r2SCAN+rVV10 predicts that the 5-cation-layer free-standing R3 HfO$_{2}$(111) slab (indexed on a 5.1 × 5.1 × 5.1 Å cell, with 2 H2O taken up on each face per 44 Å² cell, faces named by its polarization as cut) (remark: not checked against measurements; the film left that phase as it relaxed, and what it became depends on the search) has a d_1,2 (cation layers numbered from the P+ surface) of 3.119 angstrom, a d_2,3 (cation layers numbered from the P+ surface) of 3.111 angstrom, a d_3,4 (cation layers numbered from the P+ surface) of 3.111 angstrom and a d_4,5 (cation layers numbered from the P+ surface) of 3.118 angstrom. r2SCAN+rVV10 predicts that a free-standing ZrO$_{2}$ slab (parent phase: monoclinic P21/c, orientation: (111), cation layers: 3) (4 H$_{2}$O adsorbed on each surface per 49 Å² cell) (remark: not checked against measurements) has a cation layer 1–2 spacing (surface layer = 1, avg. of both sides) of 2.846 angstrom.